[r2SCAN on HSE06 geometries] zinc-blende InP (F-43m), O on P's site, charge 0, spin 1/2, about Td symmetry, nucleus: P with 4 In at 2.56 Å, 10.22 Å from the atom with the most spin, mean of 4 alike (remark: the isotropic part lacks core polarization): ³¹P Fermi contact hyperfine constant = 4.40 MHz, dipolar ³¹P hyperfine coupling T (A∥ = A_iso + 2T) = 0.08 MHz
[r2SCAN on HSE06 geometries] zinc-blende GaP (F-43m), interstitial Ga, charge +2, spin 1/2, about Td symmetry, nucleus: P with 4 Ga at 2.35 to 2.36 Å, 9.74 Å from the atom with the most spin, mean of 12 alike (remark: the isotropic part lacks core polarization): ³¹P Fermi contact hyperfine constant = 6.55 MHz, dipolar ³¹P hyperfine coupling T (A∥ = A_iso + 2T) = 0.94 MHz
[DD-PBE0 on HSE06 geometries] beta-Si3N4 (P63/m), P on Si's site next to a vacancy of N, charge +1, spin 1/2, on the N site with 3 Si at a mean 1.74 Å, about C1 symmetry, nucleus: P with 3 N at 1.68 Å, part of the defect and with the most spin (remark: this charge is never the stable one; the isotropic part lacks core polarization): ³¹P Fermi contact hyperfine constant = 1674 MHz, dipolar ³¹P hyperfine coupling T (A∥ = A_iso + 2T) = 113 MHz
[r2SCAN on HSE06 geometries] alpha-quartz SiO2 (P3221), N on O's site next to P on Si's site, charge -1, spin 1/2, about C1 symmetry, nucleus: P with 1 N at 1.56 Å and 3 O at 1.65 to 1.79 Å, part of the defect and with the most spin (remark: this charge is never the stable one; the isotropic part lacks core polarization): ³¹P Fermi contact hyperfine constant = 2811 MHz, dipolar ³¹P hyperfine coupling T (A∥ = A_iso + 2T) = 136 MHz